First-principles data

HISS gives Ta3Nb5N12 (space group Pm, no. 6) (remark: doubtful: it includes the strain energy of another functional's geometry) a mixing enthalpy with respect to Pnma Ta2N3 and Pnma Nb2N3 of -6.275 meV/atom.